Calculations on AlF(ads) on Al3Ta(110) with Al termination with optB88-vdW//rev-vdW-DF2 (remark: the same calculation in rev-vdW-DF2 missed its lab check) yield an adsorption energy (negative if bound) of -1.19 eV and a formation energy (against Al(s), HF(g) and H2(g)) of -1.34 eV.